EuGe2 (europium digermanide) [P6/mmm] by PET-OMat-S (machine-learned potential) => volume 24.3 Å³ per atom